With r2SCAN meta-GGA, we obtain for a (010)-oriented monoclinic Pb2HgS3 surface in C2/m (14.8 Å film) an ionization energy of 5.08 eV. With HSE06 hybrid DFT, we obtain for a free-standing 2D crystal of triclinic CoSb2F12 in P-1 (1 layer) an ionization energy of 10.06 eV. With WC, we obtain for a (110)-oriented monoclinic MgTl2Cl4 surface in C2/m (10.8 Å film) an ionization energy of 6.15 eV. With TASK, we obtain for the (110) surface of Ba2AuSb in Fm-3m (14.3 Å film) an ionization energy of 2.84 eV. With r2SCAN meta-GGA, we obtain for a (001) slab of Na2TiO3 (about 8 Å thick, with K for the outermost Na) an ionization energy of 4.25 eV. With GGA-PBEsol, we obtain for a (010)-oriented sigma-Ni2P2O7 surface in P2_1/c (4.9 Å film) (remark: not the ground state) an ionization energy of 6.44 eV. Calculations on a (010)-oriented orthorhombic ordered Ga0.5Al0.5As0.5Sb0.5 surface in Pmc2_1 (14.4 Å film) with HSE06 hybrid DFT yield an ionization energy of 4.99 eV. With r²SCAN+D3(BJ)-ATM, we obtain for a (100)-oriented tetragonal ordered In0.8Ga0.2P surface in I-4 (13.7 Å film) an ionization energy of 4.72 eV.